Calculated properties

formula  space group  functional  result
trigonal Cl6 Mg1 Mo1 Rb1  P312, no. 149  r2SCAN+U+rVV10  Mo magnetic moment 2.16 μB
monoclinic Cs2 K1 O7 Rb1 V2  C2/m, no. 12  r2SCAN + spin-orbit coupling  spin splitting ΔE$_{VB}$ 0.00 meV; coefficient α of the SOC-induced valence-band spin splitting 0.00 eV Å; spin-splitting energy ΔE (CB) 0.00 meV; conduction-band spin-splitting coefficient α 0.00 eV Å
cubic Bi2 Pd1  Fm$\bar{3}$m, no. 225  r2SCAN+rVV10  plasma energy 5.44 eV; root-mean-square Fermi velocity 9.04 ×10⁵ m/s; ρ$_0$ × λ 15.9 ×10⁻¹⁶ Ω m²
monoclinic Fe1 Li4 O6 Pt1  C2, no. 5  r2SCAN+U  magnetic polarization J 0.44 T; spin polarization at the Fermi level 100 %
tetragonal Ag1 Cu3 Ge4 Y2  P$\bar{4}$m2, no. 115  r²SCAN  reflectance at 450 nm 53 %; reflectance at 550 nm 53 %; reflectance at 633 nm 55 %; reflectance at 650 nm 55 %
monoclinic Fe1 Ge2 K1 O6  C2/c, no. 15  r2SCAN+U  formation energy from the elements -1.92 eV per atom
tetragonal Gd1 Sb2 Y1 Zr2  I4mm, no. 107  r2SCAN+rVV10  magnetic moment per atom 0.00 Bohr magnetons per atom
hexagonal C2 Ge1 Sb1 Ta4  P$\bar{6}$m2, no. 187  r²SCAN  CIE L* 77; a* 3; yellowness (b*) 3; colour coordinate C* (CIELAB) 4